First-principles data

| Formula | System | Method | Remark | ¹⁷O C_Q [MHz] | Quadrupolar asymmetry parameter ηQ |
|---|---|---|---|---|---|
| InGaZnO4 quenched into the amorphous state at 270 K ps⁻¹ | O atom (bonded to 2 In and 2 Zn; 2.69 Å from the defect) at an O vacancy holding one H (charge -1; as H on metal; the missing O was bonded to 1 In, 1 Ga and 2 Zn; nearest metals Zn at 1.7 Å, Zn at 1.8 Å, Ga at 1.8 Å, In at 2.6 Å and Zn at 3.3 Å) | r²SCAN | such values missed their lab check; a learned potential made the glass; it may ionize in a larger cell; metals trap two of the electrons, and in HSE06 such forms are almost never as stable as charge +1 | 2.91 | 0.05 |